Q: What does ωB97M-V//r2SCAN+rVV10 give for HI adsorbed on α-cristobalite SiO2(101) with 2.4 OSiMe3 and 2.4 OH per nm² (coverage 0.61 per nm², intact) (remark: not checked against measurements; one of several forms of this termination)?
A: The adsorption energy, defined as E(adsorbate/surface) − E(surface) − E(free adsorbate) is -0.37 eV.

Q: What does LAK ΔSCF on r2SCAN geometries give for an O atom (neighbours Zn at 1.92 Å (which has 4 O), Zn at 1.97 Å (4 O), Zn at 1.98 Å (4 O), Zn at 1.99 Å (4 O)) in amorphous multicomponent oxide with In, Ga and Zn cations in a mole ratio of 1:1:4 (defect-free, quenched sample 2) (remark: not checked against measurements; a learned potential made the glass)?
A: The O 1s BE shift vs. mean O BE of the defect-free film is 0.03 eV.

Task: estimate the DD-PBE0 on HSE06 geometries result for a $\mathrm{N_{O}}$ center in IGZO (InGaZnO$_4$) in P2/m, #10 (Ga and Zn ordered in rows, charge +1, spin 1, on the O site with 2 Ga and 2 Zn at a mean 1.99 Å, about Cs symmetry) (remark: such values missed their lab check; this charge is never the stable one; not corrected for spin contamination).
Answer: ZFS parameter D (spin-spin only) 36472 MHz and magnitude of the spin-spin contribution to the fine-structure parameter E 783 MHz

Q: What does ωB97M-V/C-PCM//B3LYP-D4 with no outer waters give for the aqueous equilibrium [Ce(SO4)(H2O)7]⁺ + SO4²⁻ ⇌ [Ce(SO4)2(H2O)6]⁻ + H2O (ligand, in any protonation state: sulfate) (remark: the same calculation in ωB97M-V/SMD missed its lab check)?
A: The log stability constant (log₁₀ K) at 25 °C is 18.8.

Q: What does ωB97M-V//r2SCAN+rVV10 give for the ligand transfer F* + Hhfac → hfac* + HF, which hands hfac to a top Hf atom (originally bonded to 6 F) on HfF4(-111) (1.78 nm² cell) (remark: r2SCAN+rVV10 missed its lab check on barriers)?
A: The E$_a$ from the adsorbed state is 0.79 eV, the E$_{TS}$ − E$_{separated}$ reactants is -0.34 eV, the reverse activation barrier relative to the adsorbed products is 0.83 eV and the effective barrier including desorption, defined as the largest rise from any state to a later state is 0.79 eV.

Q: What does a mean-field microkinetic model on optB88-vdW//rev-vdW-DF2 (worse than guessing on published processes) give for thermal (plasma-free) ALD of Ru on Ru(10-11), RuO$_4$ + N$_2$H$_4$ chemistry (doses: 10 Pa for 2 s then 100 Pa for 10 s, with 5 s purges) (remark: this model missed its lab check; self-limited growth)?
A: The net growth per cycle (GPC) of Ru at 200 °C is 2.8 atoms/nm², the net growth per cycle (GPC) of Ru at 300 °C is 3.0 atoms/nm² and the net growth per cycle (GPC) of Ru at 400 °C is 4.2 atoms/nm².

Task: estimate the HSE06//r2SCAN+rVV10 result for the reaction H(surface) + 1/2 Cl2(g) → Cl(surface) + 1/2 H2(g) on Si(111), with one H on each top Si atom, after replacing 7.8 H per nm² by Cl (1.15 nm² cell) (remark: r2SCAN+rVV10 missed its lab check on metals).
Answer: integral reaction energy at this coverage, averaged from zero coverage -1.55 eV

Q: What does scalar-relativistic LDA give for a single gas-phase pair of neutral Ni and Se atoms (lowest electronic state found, head-on collision, by centre-of-mass energy) (remark: not checked against measurements)?
A: The distance of closest approach at 1000 eV is 0.567 angstrom and the distance of closest approach at 3000 eV is 0.3955 angstrom.

Q: What does r2SCAN-D4//ωB97X-D3(BJ) give for the gas-phase reaction e + GeH$_2$Cl → GeHCl + H⁺ + 2e (remark: not checked against measurements)?
A: The thermochemical threshold at 0 K is 15.65 eV.

Task: estimate the r2SCAN + Landauer transport result for the (211) twin boundary in θ-CuAl2 (remark: this method missed its lab check on pure metals' clean boundaries; may include another fault beside the boundary).
Answer: resistance-area product 0.915 fΩ m², mean electron reflection probability 46.5 % and Landauer conductance per unit cross-sectional area 0.5085 ×10¹⁵ S/m²

Task: estimate the rev-vdW-DF2//r2SCAN+rVV10 result for the reaction C5H13O2Si* + H2O → C5H14O3Si + H* at a full inhibitor layer of trimethoxy(propyl)silane (bound by Si(nPr)(OMe)3 + H* → SiC5H13O2* + CH4O; 2.5 per nm²) on amorphous HfO2 with 6.7 OH per nm² (1.19 nm² cell) (remark: r2SCAN+rVV10 missed its lab check on layers' densities and losses; one patch of a glass that a learned potential made).
Answer: reaction energy from the separated reactants to the adsorbed products -0.12 eV, reaction energy between isolated reactants and isolated products 0.95 eV and reaction energy for desorption of the gaseous product 1.07 eV

Task: estimate the B2GP-PLYP-D3(BJ)//ωB97X-D3(BJ) result for the gas-phase dissociation AlMeCl → AlCl + CH3 (remark: not checked against measurements).
Answer: bond strength (BDE, 0 K) 1.44 eV

Q: What does optB88-vdW//rev-vdW-DF2 give for splitting of chemisorbed HCl into chlorine and hydrogen adatoms on Mo(110) pre-covered by chlorine at 8.0 atoms/nm² (1.12 nm² cell) (remark: not checked against measurements; the layer rearranges into a higher form than its reference, and a lower one may exist)?
A: The ΔE$_{rxn}$ (species adsorbed separately) is -1.25 eV.

Task: estimate the HSE06 (partly with r2SCAN force constants) + T-matrix and Boltzmann transport result for a $\mathrm{Al_{Si}}$ center in beta-silicon nitride in P6$_3$/m, #176 (charge -1, no free-carrier scattering, averaged over directions) (remark: the same calculation in r2SCAN missed its lab check on dopants that give free carriers; the defect's scattering is probably a little low; this method makes the pure crystal's conductivity far too high; a defect's relative effect may be much too large).
Answer: critical defect concentration for a 10% drop in κ$_L$ at 300 K 3.7e+19 per cm³ and critical defect concentration for a 50% drop in κ$_L$ at 300 K 6.5e+20 per cm³

Task: estimate the transition-state theory with Eckart tunneling on ωB97M-V//ωB97X-D3(BJ) result for the gas-phase oxidative-addition pathway from Rh(CH$_2$CHCH$_2$)(CO)$_2$ + Si$_2$H$_6$ to Rh(CH$_2$CHCH$_2$)(SiH$_3$)$_2$(CO)$_2$ (remark: this method missed its lab check on rates; may be far slower at low pressure).
Answer: decadic logarithm of the reaction rate constant in cm³ per molecule per second at 100 °C in the high-pressure limit -19.4, decadic logarithm of the reaction rate constant in cm³ per molecule per second at 200 °C in the high-pressure limit -18.4, decadic logarithm of the reaction rate constant in cm³ per molecule per second at 300 °C in the high-pressure limit -17.8 and decadic logarithm of the reaction rate constant in cm³ per molecule per second at 400 °C in the high-pressure limit -17.3

Q: What does r2SCAN on r2SCAN+rVV10 geometries give for the reaction Si-H + H2O → Si-OH + H2 of one molecule with one Si-H bond in hydrogenated amorphous silicon carbon nitride (SiCN:H) with 21 at.% H (model composition Si$_{46}$N$_{32}$C$_{26}$H$_{28}$) (at one 1.46 Å bond picked as typical, with the attacked Si bonded to 1 H and 3 N, and the leaving H to 1 Si) (remark: not checked against measurements; the glass is a bond-switching model; other bonds change too; this glass's gap and easiest reactions may be those of defects)?
A: The energy of the pre-reaction complex relative to the gas-phase molecule and the bare glass is -0.18 eV.